First-principles data

Calculations on orthorhombic Sn2In2Au (Aea2) (+3% (001) biaxial strain) with RPBE yield a calculated energy gap of 0.0 eV.
Calculations on LaYCu2Sb4 (P4mm) (+2.4% uniaxial strain along [100], other dimensions held) with r2SCAN+rVV10 yield a calculated energy gap of 0.0 eV.
Calculations on trigonal CuNiAl (P3m1) with DFT-PBEsol yield an E_f of -0.1 eV per atom.
With PET-MAD-S 1.6 (machine-learned potential), we obtain for cubic La2O3 (Ia-3) a lowest q = 0 optical phonon frequency ν_opt (minus sign if imaginary) of 70.05 cm^-1.